DFT results

r²SCAN+rVV10 gives a C atom (bonded to N and 3 C; one of 2 alike) of intact adsorbed SiH2(NHtBu)2 on pristine monoclinic HfO2(-111) (coverage = 0.76/nm2) (remark: at best metastable, as a reacted form is lower) a C–N bond length of 1.50 Å, a shortest C–C bond of 1.52 Å, a maximum bond distance r_max(C–C) of 1.53 Å and a height above the topmost non-hydrogen atom of the adsorbate-free surface of 2.4 Å.